r2SCAN+rVV10 run on thallium terbium indium chloride TlTbIn2Cl6 (No. 146) finished: hole effective mass in the ab plane = 3.8 mₑ, hole effective mass along the c axis = 1.9 mₑ
r2SCAN meta-GGA run on barium bismuth americium oxide Ba2BiAmO6 (No. 12) finished: effective hole mass 8° away from the [10−1] direction = 0.87 mₑ, hole eff. mass (b direction) = 1.4 mₑ, effective hole mass 27° away from the [101] direction = 1.5 mₑ
r2SCAN meta-GGA run on Ga3Ba2Te6O16F5 (No. 127) finished: hole effective mass in the ab plane = 3.1 mₑ, hole effective mass along the c axis = 40 mₑ
r2SCAN+rVV10 run on cesium lead tantalum oxide CsPbTaO4 (No. 11) finished: hole effective mass at 4° from the a axis = 0.76 mₑ, hole eff. mass (b direction) = 3.6 mₑ, hole effective mass mh* at 4° from the (001) normal = 10 mₑ
r2SCAN+rVV10 run on RbCs2Sb2Br9 (No. 164) finished: hole effective mass in the ab plane = 2.1 mₑ, hole effective mass along the c axis = 0.44 mₑ
r2SCAN+rVV10 run on GaAuBrCl3 (No. 1) finished: hole effective mass mh* at 10° from the (001) normal = 0.65 mₑ, effective hole mass 21° away from the [110] direction = 1.7 mₑ, hole effective mass at 20° from the a axis = 2.4 mₑ
r2SCAN+U run on calcium chromium fluoride CaCrF5 (No. 71) finished: hole effective mass along the c axis = 29 mₑ, hole eff. mass (b direction) = 34 mₑ
r2SCAN meta-GGA run on Al3Ca2O6F (No. 2) finished: hole effective mass at 7° from the b axis = 9.0 mₑ, hole effective mass mh* at 10° from the (001) normal = 13 mₑ, hole effective mass at 12° from the a axis = 24 mₑ
r2SCAN+rVV10 run on Cu2CrSe4 (I-42m) finished: hole effective mass in the ab plane = 0.53 mₑ, hole effective mass along the c axis = 45 mₑ
r2SCAN meta-GGA run on Ti2RhIrSb2 (Pm) finished: mh* (9° from a*) = 0.99 mₑ, mh* perpendicular to that direction = 0.98 mₑ
r2SCAN meta-GGA run on Na6TeO6 (No. 148) finished: hole effective mass in the ab plane = 14 mₑ, hole effective mass along the c axis = 23 mₑ
r2SCAN meta-GGA run on sodium hafnium fluoride Na3HfF7 (No. 8) finished: hole effective mass mh* at 18° from the (001) normal = 5.6 mₑ, hole eff. mass (b direction) = 6.3 mₑ, hole effective mass at 18° from the a axis = 13 mₑ
r2SCAN+rVV10 run on C13H21BrN2O (P-1) finished: hole effective mass at 18° from the a axis = 16 mₑ, hole effective mass at 11° from the b axis = 24 mₑ
r2SCAN meta-GGA run on AgZn3F8 (Cm) finished: hole effective mass along the c axis = 1.4 mₑ, hole eff. mass (b direction) = 4.2 mₑ, effective hole mass mh along the reciprocal axis a* = 38 mₑ
r2SCAN+U+rVV10 run on C5H11MnNO6 (No. 9) finished: hole eff. mass (b direction) = 14 mₑ, hole effective mass along the c axis = 41 mₑ
r2SCAN+rVV10 run on RbInGa2Cl8 (P-3) finished: hole effective mass in the ab plane = 14 mₑ, hole effective mass along the c axis = 1.4 mₑ